Computed values

HSE gives a Si vacancy with N in place of C beside it near the interface of nitrided SiO2 on the polar faces of 4H-SiC (3.2 Å into the 4H-SiC from interface 1, the Si face, (0001), of 4H-SiC against nitrided SiO2) (remark: one site in one model; the defect moves or rebonds away from this site; its rebonding leaves an atom further out short of a bond; a broken-symmetry spin state; this method missed its lab check) a trap energy E$_{T}$ − E$_{V}$ for the +2/0 transition, with E$_{V}$ of 4H-SiC of 0.63 eV. HSE predicts that a V_O–H complex near the Al$_{2}$O$_{3}$/4H-SiC(0001) interface (0.8 Å into the amorphous Al2O3 from interface 1, the Si face, (0001), of 4H-SiC against Al2O3) (remark: one site in one model; the passivant doesn't stay bonded at the defect; this method missed its lab check) has a trap energy E$_{T}$ − E$_{V}$ for the +3/+1 transition, with E$_{V}$ of 4H-SiC of 0.30 eV.